Computed values

## GaAs (P63mc), I2 stacking fault on (0001)
DFT (r2SCAN) results
planar fault energy: -55.6 mJ/m²
unrelaxed fault energy: -53.7 mJ/m²

## a-InGaZnO₄ cooled at a rate of 3 × 10¹² K/s, O atom (bonded to 1 In and 3 Ga at 1.84 to 2.33 Å), pristine, quenched model 8
DFT (r2SCAN) results
remark: such values missed their lab check; a learned potential made the glass
NQCC C_Q for ¹⁷O: 3.51 MHz
η (EFG): 0.27

## Rh_4/ML-MoTe₂ (ML = monolayer), prior to any reaction with the substrate
DFT (PBEsol) results
remark: the same calculation in r2SCAN+rVV10 missed its lab check; the flat form isn't level
energy of the heaped or upright form less the flat-lying form: 0.03 eV

## gas-phase reaction W(NEt2)5 → WH(NEt2)4 + EtN=CHMe
ωB97M-V//PBE0-D3(BJ) results
remark: not checked against measurements
enthalpy of activation, ΔH‡, at T = 298 K for one step: 153.8 kJ/mol
Gibbs free energy of activation at 298 K and 1 bar (one step): 154 kJ/mol
Gibbs free energy of activation at 500 K and 1 bar (one step): 153 kJ/mol
Gibbs free energy of activation at 700 K and 1 bar (one step): 153 kJ/mol

## benzene adsorbed on amorphous SiO2 with 2.1 OSiMe3 and 2.1 OH per nm², molecular adsorption, coverage 0.69 nm⁻²
r2SCAN+rVV10 results
remark: one small patch, and a learned potential made the glass; the surface is metastable, as it has a lower form
surface deformation energy: 0.15 eV
deformation energy of the adsorbate: 0.00 eV
interaction energy of adsorbate and substrate frozen in their adsorbed geometries: -0.60 eV
ΔE_c,nl on adsorption (nonlocal dispersion term): -0.32 eV

## gaseous MnI(CO)5, name: pentacarbonyliodomanganese
r2SCAN-D4//ωB97X-D3(BJ) results
remark: not checked against measurements; the double hybrid and the other functionals disagree
vertical IP: 8.37 eV
adiabatic ionisation potential (AIP): 8.49 eV

## aqueous-phase H₃O⁺-mediated hydrolysis of the Si–O linkage in phosphosilicate glass modeled as the SiF₃-OPO(OH)₂ cluster, associative pathway, 3 additional explicit waters, etchant concentration 1 mol/L
LC-ωPBE-D3(BJ)/SMD//B3LYP-D4 results
remark: this method missed its lab check; probably too high, as the hydronium must stay beside the bond
ΔG_RC relative to isolated reactants (T = 25 °C): 12.8 kJ/mol
activation free energy from the separated reactants to the first transition state (Si–O bond formation) at 25 °C: 29.0 kJ/mol
free energy of intermediate 1 (adduct) at 25 °C with respect to the separated reactants: 11.3 kJ/mol
G(INT2, adduct) − G(separated reactants) at 25 °C: -4.8 kJ/mol
Gibbs free energy change from the isolated reactants to the third transition state (coupled Si-O cleavage and H transfer) at 25 °C: 27.6 kJ/mol
ΔG_PC relative to isolated reactants (T = 25 °C): 9.7 kJ/mol

## gas-phase dissociative ionization e⁻ + Ga(iPr)2 → Ga(iPr) + iPr⁺ + 2 e⁻
PBE0-D3(BJ)//ωB97X-D3(BJ) results
remark: not checked against measurements
thermodynamic threshold (T = 0 K): 8.45 eV

## a-Al₂O₃ surface, F surface density 7.2 nm⁻², reaction Al(Me2amd)2* + F* → Al vacancy + AlF(Me2amd)2(g) (Me2amd = N,N'-dimethylacetamidinate) at a top Al atom (originally bonded to 2 O and 2 F), surface unit cell of 1.11 nm²
r2SCAN+rVV10 results
remark: not checked against measurements; crowded by its periodic images; one patch of a glass that a learned potential made; the surface is metastable, as it has a lower form
etch product desorption energy: 3.21 eV

## layered hexagonal Al₀.₆₇Sc₀.₃₃N (layers constrained to be planar) doped with 18.8% Ca on the cation sublattice and charge-compensated by 6.25% vacancies on the N sublattice, stress-free, Al₂₃Sc₁₆Ca₉N₄₅ SQS supercell, one configuration
DFT (r2SCAN) results
remark: not checked against measurements
a-axis length: 3.565 Å
unit-cell parameter c: 4.466 Å

## interstitial molecular N₂ in amorphous In₂O₃, next to a void, where at charge 0 it settles as molecular N₂, both N atoms lacking metal bonds, Fermi level at the bottom of the conduction band, N₂ gas as the reference state
DD-PBE0 results
remark: a learned potential made the glass; not checked against measurements; without dispersion; one site in one model
defect formation energy, q = 0: 1.10 eV

## otherwise H-covered Si(001)-2×1, reaction GaCl3(g) → GaCl2* + Cl* (dissociative adsorption) at neighbouring atoms of two dimers in one row (bare Si and bare Si), 2.36 nm² cell
r2SCAN+rVV10 results
remark: not checked against measurements
energy of the product relative to the separated reactants: -2.97 eV

## clean Ru(0001) surface versus an a-HfO₂ surface with 6.7 OH groups per nm², initial uptake of HfCl4 after the inhibitor butylphosphonic acid (100 Pa; a layer with a one-molecule gap in each cell wherever it stays), precursor pressure at the surface 10 Pa
transition-state theory on optB88-vdW//r2SCAN+rVV10 (no better than guessing on published processes) results
remark: r2SCAN+rVV10 missed its lab check on sticking probabilities; first steps on ideal surfaces, not a film's selectivity; one patch of a glass that a learned potential made; this approach missed its lab check on selectivity; uptake on HfO2 may be too high; uptake on Ru(0001) is rough
log10(R_Ru(0001)/R_HfO₂) for uptake at 150 °C: -22.0
log10(R_Ru(0001)/R_HfO₂) for uptake at 250 °C: -18.5

## reaction Ge(GeH₃)F₂-GeH₃ + HF₂⁻ (Ge-Ge cleavage, aqueous, Ge cluster model), 3 additional explicit waters, etchant concentration 1 mol/L, associative mechanism, alternative to the lowest-energy path located
LC-ωPBE-D3(BJ)/SMD//B3LYP-D4 results
remark: this method missed its lab check; rough, as a constrained structure stands in for a saddle; ωB97M-V's barriers for Ge and SiGe are far above those from measured etch rates
effective activation Gibbs energy at 25 °C (maximum rise above the lowest preceding minimum, reactants included): 157.6 kJ/mol

## CHOH(a) → COH(a) + H(a) on the Si-terminated (112) face of the tetragonal polymorph of MoSi₂
harmonic transition-state theory on rev-vdW-DF2 results
remark: this method missed its lab check on barriers; the surface itself rearranges
log10(k_f/s⁻¹) at 200 °C: 2.8
log10(k_f/s⁻¹) at 300 °C: 4.7
log10(k_f/s⁻¹) at 400 °C: 6.0

## gaseous Ga(O2CH)2, name: bis(formato)gallium
CCSD(T)//ωB97X-D3(BJ) results
remark: not checked against measurements
vertical IP: 8.65 eV
adiabatic ionisation potential (AIP): 7.04 eV
EA_v: 1.59 eV
adiabatic electron affinity (rearranged anion): 2.63 eV
vertical detachment energy of the rearranged anion: 3.85 eV

## hydroxylated (-111) surface of monoclinic HfO₂ with 2.3 terminal and 2.3 bridging OH groups per nm², C atom (bonded to 3 H and N; one of 6 alike) of intact adsorbed SiH(NMe2)3, adsorbate coverage of 0.76 per nm²
r2SCAN+rVV10 results
d_min(C–H): 1.09 Å
longest C-H bond distance: 1.10 Å
C–N bond length: 1.49 Å
vertical position with respect to the top non-H surface atom prior to adsorption: 1.4 Å

## magnesium-doped ZrO₂, monoclinic P21/c polymorph, 6.25% cation-site substitution, 3.12% of O sites vacant as compensation, lattice-matched to the polar phase's (001) plane under -2% biaxial strain, own minimum-energy orientation, cation disorder from a single Zr₃₀Mg₂O₆₂ SQS
r2SCAN+rVV10 results
density: 5.766 g/cm3
effective polar-mode frequency: 363 cm-1

## gas-phase ion-pair formation e⁻ + PhCN → C7H4N⁺ (SMILES N#Cc1[c]cccc1) + H⁻ + e⁻, parent molecule: benzonitrile
PBE0-D3(BJ)//ωB97X-D3(BJ) results
remark: not checked against measurements
thermodynamic threshold (T = 0 K): 13.19 eV

## reaction Co(Me-amd)2(g) + 2 SiH3N(CH3)2(g) → CoSi2(s) + HMe-amd(g) + CH3NCNCH3(g) + 2 HN(CH3)2(g) + 1/2 C2H4(g) + 2 H2(g), HMe-amd: N,N'-dimethylacetamidine, Me-amd: N,N'-dimethylacetamidinate
optB88-vdW//rev-vdW-DF2 results
remark: this method missed its lab check, putting depositions too far uphill
reaction energy (electronic): -0.37 eV
thermodynamic driving force as ΔG of reaction at 200 °C, each gas at 1 bar: -2.41 eV
thermodynamic driving force as ΔG of reaction at 300 °C, each gas at 1 bar: -2.82 eV
thermodynamic driving force as ΔG of reaction at 400 °C, each gas at 1 bar: -3.24 eV

## gas-phase reaction AlMe2(OiPr) + NH3 → AlMe(NH2)(OiPr) + CH4
ωB97M-V//PBE0-D3(BJ) results
remark: not checked against measurements; the barrier from the reactants' complex may be much higher
ΔH^‡ at 298 K for one step, referenced to isolated reactants: 27.3 kJ/mol
single-step activation free energy from separated reactants at 298 K and 1 bar: 75 kJ/mol
single-step activation free energy from separated reactants at 500 K and 1 bar: 106 kJ/mol
single-step activation free energy from separated reactants at 700 K and 1 bar: 137 kJ/mol

## reaction of adsorbed SiF with adsorbed H to give adsorbed HF and adsorbed Si on the Si-terminated (110) surface of Mo₅Si₃
optB88-vdW//rev-vdW-DF2 results
remark: not checked against measurements
ΔE of reaction with adsorbates at infinite separation: 2.07 eV

## bare Co(0001) slab, O atom (bonded to O, and to 2 Co of the surface) of intact adsorbed O2, adsorbate coverage of 1.19 per nm²
r2SCAN ΔSCF on r2SCAN+rVV10 geometries results
remark: at best metastable, as a reacted form is lower
O 1s core-level binding energy (CLBE, Fermi-level reference, aligned to one measured peak): 530.75 eV

## the gas-phase dissociation Fe(C2H4)(CO)3⁺ → Fe(C2H4)(CO)2 + CO⁺
ωB97M-V//ωB97X-D3(BJ) results
remark: not checked against measurements; far from the other functionals; a ground state's spin is unsure
D(0 K): 8.72 eV

## H-covered Ge(110), reaction GeH4(g) + H* → GeH3* + H2(g) (exchange with a surface group; the molecule's Ge atom gives one of its own H atoms to the leaving group, and takes the surface's) at a surface Ge atom, 1.36 nm² cell
HSE06-D3(BJ)//r2SCAN+rVV10 results
remark: not checked against measurements
energy of adsorption before reaction, with negative values for bound states: -0.22 eV
reaction energy from separated reactants to separated products: -0.48 eV
energy change from separated reactants to products still adsorbed on the surface: -0.54 eV
desorption energy of the volatile product: 0.06 eV

## wurtzite GaN with Sb on 16.7% of the cation sites, stress-free, one quasi-random Ga40Sb8N48 cell
DFT (LDA) results
remark: not checked against measurements; the gap is narrow, which makes responses unsure
electromechanical coupling coefficient k_t²: 0.0 %

## CF₃CF₂CH₂ + H⁺ + 2e⁻ channel in the electron ionization of gas-phase CF₃CF₂CH₃, parent molecule: 1,1,1,2,2-pentafluoropropane
PBE0-D3(BJ)//ωB97X-D3(BJ) results
thermodynamic threshold (T = 0 K): 17.96 eV

## rhombohedral molybdenum disulphide, substitutional Si impurity at the S site (Si_S), Wyckoff 3a site, 3-fold coordinated by Mo, mean neighbour distance 2.40 Å
DD-RSH-CAM results
remark: a lower state may be missing; a further charge may be stable
most positive thermodynamically stable charge state: 0.00 e
lowest value of q among the stable charge states: -2 e

## HF-assisted hydrolysis of the Si–Cl bond in SiCl₂(OH)-Cl in aqueous solution, 3 additional explicit waters, etchant concentration 1 mol/L, associative mechanism, alternative to the lowest-energy path located
DLPNO-CCSD(T)/CBS//B3LYP-D4 plus ωB97M-V/SMD solvation results
remark: this method missed its lab check
effective activation Gibbs energy at 25 °C (maximum rise above the lowest preceding minimum, reactants included): 59.6 kJ/mol

## gas-phase reaction TiI4 → TiI3 + I
a collision-limit estimate on ωB97M(2)//PBE0-D3(BJ) results
remark: not checked against measurements
common logarithm of an upper bound on the high-pressure-limit rate constant in s⁻¹ at 200 °C: -11.4
common logarithm of an upper bound on the high-pressure-limit rate constant in s⁻¹ at 300 °C: -6.3
common logarithm of an upper bound on the high-pressure-limit rate constant in s⁻¹ at 400 °C: -2.7

## the reaction Ru(dmpd)2(g) + 39/2 O2(g) → Ru(s) + 14 CO2(g) + 11 H2O(g), dmpd: 2,4-dimethylpentadienyl
CCSD(T) with measured sublimation enthalpies results
Δ_rH(298 K): -86.76 eV

## adsorbed SiH₃N(CH₃)₂ on the Si-terminated (011) surface of MnP-type RhSi (axis convention b < a < c)
rev-vdW-DF2 results
remark: some starts fell apart, so it may be short-lived
nearest-neighbour N_ads–Si_surf distance: 1.94 Å
nearest-neighbour Si_ads–Rh_surf distance: 2.36 Å
shortest Si_ads–Si_surf distance: 2.81 Å
nearest-neighbour H_ads–Rh_surf distance: 1.67 Å
intra-adsorbate C–N bond length: 1.49 Å
intra-adsorbate N–Si bond length: 1.90 Å